Simulation summary

At the DFT-PBEsol level, h-ZrRuP [P-62m] shows a formation energy of -1.21 eV/atom.
According to DFT-HSE06, NiGeO3 [R-3] (R-3 order with 62% unlike pairs) (remark: not the ground state) has a formation energy of -1.47 eV/atom.
At the r2SCAN-L level, FeCo2Pd [P4/mmm, tetragonal] (remark: doubtful: it includes the strain energy of another functional's geometry) shows a formation energy of 0.04 eV/atom.
According to DFT-HSE06, SrMg2Au2Al2 [R-3m, rhombohedral] has a formation energy of -0.46 eV/atom.